According to r2SCAN+rVV10, the Cr<sub>3</sub>C<sub>2</sub>(001)/ScGe<sub>2</sub>(010) interface has an interface separation energy of 4.23 J m-2, a shortest interatomic distance across the interface of 2.47 Å and a work function difference (Cr<sub>3</sub>C<sub>2</sub> minus ScGe<sub>2</sub>) of -0.26 eV.